First-principles data

At the PBEsol level, perovskite CaTiO$_{3}$ with 2 Ca replaced by Na and 2 Ti by Nb in a supercell of 8 formula units (one quasi-random cell, stress-free, space group P1) (remark: not checked against measurements) shows a lowest optical phonon frequency at q = 0 (40-atom cell, no non-analytic correction) of 74 cm⁻¹ and a max. optical phonon freq. at Γ (40-atom cell, no NAC) of 843 cm⁻¹.
According to PBEsol, perovskite-type BaTiO$_{3}$ co-doped on the Ti sublattice with 1 Zn and 2 Ta per 8 formula units (lowest arrangement found, stress-free, space group Cm) (remark: not checked against measurements) has a lowest optical phonon frequency at q = 0 (40-atom cell, no non-analytic correction) of 85 cm⁻¹ and a max. optical phonon freq. at Γ (40-atom cell, no NAC) of 804 cm⁻¹.
According to PBEsol, MgO (rock salt) with 4 of Mg substituted by Ga plus 2 Mg-site vacancies in 16 formula units (lowest arrangement found, stress-free, space group C2/m) (remark: not checked against measurements) has a lowest optical phonon frequency at q = 0 (30-atom cell, no non-analytic correction) of 128 cm⁻¹ and a max. optical phonon freq. at Γ (30-atom cell, no NAC) of 627 cm⁻¹.
According to PBEsol, perovskite BaZrO3 with 1 N for O and 1 F for O in 8 formula units (lowest arrangement found, stress-free, space group Pmm2) (remark: not checked against measurements; its symmetry isn't settled) has a lowest optical phonon frequency at q = 0 (40-atom cell, no non-analytic correction) of 19 cm⁻¹ and a max. optical phonon freq. at Γ (40-atom cell, no NAC) of 896 cm⁻¹.
At the PBEsol level, TiO$_{2}$:C (rutile, 1 C_Ti in 16 f.u.) (stress-free, space group Cm) (remark: not checked against measurements) shows a lowest optical phonon frequency at q = 0 (48-atom cell, no non-analytic correction) of 33 cm⁻¹ and a max. optical phonon freq. at Γ (48-atom cell, no NAC) of 1391 cm⁻¹.
According to PBEsol, perovskite CaTiO$_{3}$ with 1 Ca replaced by La and 1 Ti by Sc in a supercell of 8 formula units (one quasi-random cell, stress-free, space group P1) (remark: not checked against measurements) has a lowest optical phonon frequency at q = 0 (40-atom cell, no non-analytic correction) of 53 cm⁻¹ and a max. optical phonon freq. at Γ (40-atom cell, no NAC) of 785 cm⁻¹.
At the PBEsol level, perovskite SrZrO$_{3}$ with 1 Zr replaced by Ta and 1 O by N in a supercell of 8 formula units (lowest arrangement found, stress-free, space group P1) (remark: not checked against measurements) shows a lowest optical phonon frequency at q = 0 (40-atom cell, no non-analytic correction) of 67 cm⁻¹ and a max. optical phonon freq. at Γ (40-atom cell, no NAC) of 876 cm⁻¹.
According to PBEsol, LaLuO$_{3}$ crystallized in a perovskite lattice ((111) film at -2% biaxial strain, space group P21/c) (remark: not checked against measurements) has a lowest optical phonon frequency at q = 0 (20-atom cell, no non-analytic correction) of 77 cm⁻¹ and a max. optical phonon freq. at Γ (20-atom cell, no NAC) of 653 cm⁻¹.